compound	space group	theory	shear modulus (Hill average) [GPa]	Young's modulus (Hill average) [GPa]	Poisson's ratio (Hill average)	longitudinal speed of sound in a polycrystal [km/s]	transverse speed of sound in a polycrystal [km/s]	elastic Debye temperature [K]
HfTaSi$_{4}$	F222	PET-OMAD-S (machine-learned potential)	110.9	268.9	0.213	5.910	3.569	476.3